Relaxed structures from a DFT study of the aqueous cleavage of the Si-N bond of SiF3-NHSiH3 (a cluster model of silicon nitride) by OH⁻; 2 further explicit waters

They can include metastable forms and fragments. Learned potentials proposed many of the starting structures.

The reactants' complex (3 F, 9 H, 1 N, 3 O and 2 Si atoms, charge -1, singlet), relaxed in B3LYP-D4 in a continuum of water:
18
pbc="F F F"
F 1.976 -2.54 1.297
Si 1.014 -1.251 1.464
F -0.418 -1.922 1.782
F 1.461 -0.697 2.916
N 0.964 -0.189 0.245
Si 2.11 0.672 -0.654
O -1.114 -0.962 -1.452
O -0.998 1.763 1.039
O -3.062 0.769 -0.641
H -0.811 -0.814 -2.36
H 3.263 -0.153 -1.128
H 2.71 1.824 0.087
H 1.477 1.25 -1.875
H -0.344 -0.695 -0.871
H -0.308 1.102 0.782
H -1.781 1.491 0.514
H -3.726 0.249 -0.164
H -2.412 0.102 -0.982

The products' complex (3 F, 9 H, 1 N, 3 O and 2 Si atoms, charge -1, singlet), relaxed in B3LYP-D4 in a continuum of water:
18
pbc="F F F"
F -1.166 3.08 -0.481
Si -1.035 1.459 -1.018
F -0.995 -0.185 -1.519
F -1.823 0.971 0.351
N 0.184 -1.799 0.674
Si 0.197 -1.024 2.23
O 0.619 1.564 -0.949
O -1.933 1.806 -2.387
O 2.134 -0.796 -1.076
H -0.482 -1.434 -0.014
H 1.131 -1.794 3.089
H -1.124 -0.968 2.913
H 0.694 0.363 2.075
H 1.118 0.73 -1.097
H 2.983 -0.654 -0.632
H -2.181 2.74 -2.447
H 1.556 -1.24 -0.397
H 0.124 -2.819 0.686

An intermediate (3 F, 9 H, 1 N, 3 O and 2 Si atoms, charge -1, singlet), relaxed in B3LYP-D4 in a continuum of water:
18
pbc="F F F"
F 0.769 -1.654 -1.291
Si 0.488 -1.251 0.368
F 0.245 -0.874 2.009
F 0.64 -2.846 0.755
N -1.068 -0.612 -0.067
Si -1.877 -0.834 -1.586
O 1.916 -0.36 0.405
O 1.886 2.187 1.403
O -0.524 2.379 -0.042
H -0.707 1.419 -0.098
H -2.005 -2.256 -2.001
H -3.25 -0.287 -1.424
H -1.216 -0.093 -2.688
H -1.678 -0.392 0.721
H 1.75 2.156 2.362
H 1.95 1.241 1.123
H 2.382 -0.344 -0.444
H 0.299 2.421 0.493

An intermediate (3 F, 9 H, 1 N, 3 O and 2 Si atoms, charge -1, singlet), relaxed in B3LYP-D4 in a continuum of water:
18
pbc="F F F"
F 1.158 -2.579 -1.326
Si 1.101 -0.951 -1.501
F 2.328 -0.998 -2.644
F 0.052 -0.403 -2.642
N -0.49 -1.02 -0.274
Si -1.824 0.149 -0.548
O 1.885 0.044 -0.492
O -0.45 2.397 2.335
O 0.875 0.212 1.78
H -0.859 -1.977 -0.259
H -1.224 1.473 -0.803
H -2.658 0.19 0.674
H -2.631 -0.322 -1.692
H 1.511 0.158 0.498
H 0.086 1.561 2.132
H -0.239 3.006 1.612
H -0.098 -0.834 0.682
H 1.476 -0.107 2.467

An intermediate (3 F, 9 H, 1 N, 3 O and 2 Si atoms, charge -1, singlet), relaxed in B3LYP-D4 in a continuum of water:
18
pbc="F F F"
F 1.9 -0.704 -1.099
Si 0.893 0.584 -0.897
F 1.07 1.002 -2.523
F 1.68 1.952 -0.436
N 1.087 0.086 1.134
Si 0.833 -1.635 1.556
O -0.679 0.438 -0.814
O -2.289 0.775 -2.852
O -2.15 0.013 1.303
H 2.017 0.39 1.445
H 0.303 -1.734 2.935
H 2.158 -2.287 1.479
H -0.107 -2.25 0.601
H -1.581 0.194 0.49
H -1.628 0.655 -2.098
H -1.746 0.973 -3.629
H -2.184 0.857 1.776
H 0.423 0.691 1.629
